{"formula": "Ag4Cd2InGa", "sg": "Cmmm, #65", "xc": "DFT (PBEsol)", "bulk modulus [GPa]": 88}
{"formula": "YHfB4", "sg": "P6/mmm", "xc": "PET-OMat-S (machine-learned potential)", "bulk modulus [GPa]": 196}
{"formula": "ZrMoTiTe6", "sg": "R3, #146", "xc": "rVV10", "bulk modulus [GPa]": 31}
{"formula": "MgCuAl4", "sg": "C2/m, #12", "xc": "DFT (PBEsol)", "bulk modulus [GPa]": 81}
{"formula": "AgCu2Al2", "sg": "Cm, #8", "xc": "DFT (PBEsol)", "bulk modulus [GPa]": 128}
{"formula": "Ag7P", "sg": "Fm-3m, #225", "xc": "DFT (PBEsol)", "bulk modulus [GPa]": 118}
{"formula": "K2AsF5", "sg": "I4mm", "xc": "PET-MAD-S 1.6 (machine-learned potential)", "bulk modulus [GPa]": 23}
{"formula": "Ga3AlAs3Sb", "sg": "R3m, #160", "xc": "DFT-LDA", "bulk modulus [GPa]": 67}